We ran PBE+D3 on Sn₂ZnMgO₆ (space group R3) ((0001) in-plane biaxial strain of +3.6%, no out-of-plane cell relaxation) and found that its ΔE vs. the undeformed cell is 34.79 meV per atom and its mean in-plane normal stress in the tension-positive convention is 12.15 GPa. We ran PBE on GaInTl₂Se₄ (space group I4̄2m) (+4.5% strain along [001], no Poisson relaxation) and found that its ΔE vs. the undeformed cell is 12.30 meV per atom and its longitudinal stress in uniaxial tension (+) or compression (−) is 3.039 GPa.